First-principles data

| formula | space group | method | mean density of states in a window of roughly ±0.2 eV centred on EF [states/eV per atom] |
|---|---|---|---|
| CaPt5 | #191 | PBEsol | 0.580 |